First-principles data

Compound  Space group  Functional  Magnetization [T]  Degree of spin polarisation at the Fermi energy [%]
CrRh$_{6}$Pt  P4/mmm  r2SCAN  0.042  20